Calculated properties

c-Si, (Bi_Si + Pt_Si) complex, charge 0, spin 1/2, about Cs symmetry, nucleus: Si with 4 Si at 2.34 to 2.36 Å, 3.61 Å from the atom with the most spin, mean of 2 alike; DFT-HSE06 (remark: the ground state is unsure; the isotropic part lacks core polarization); isotropic part of the ²⁹Si hyperfine tensor: -15.7 MHz; ²⁹Si anisotropic HFCC A_aniso (A∥ = A_iso + 2A_aniso): -2.50 MHz
4H-SiC [No. 186], Pt_Si center, 4H polytype, charge +1, spin 1/2, on the hexagonal site of Si, about Cs symmetry, nucleus: Si with 4 C at 1.87 to 1.90 Å, 3.14 Å from the atom with the most spin; DFT-HSE06 (remark: the isotropic part lacks core polarization); isotropic part of the ²⁹Si hyperfine tensor: -20.6 MHz; ²⁹Si anisotropic HFCC A_aniso (A∥ = A_iso + 2A_aniso): -1.53 MHz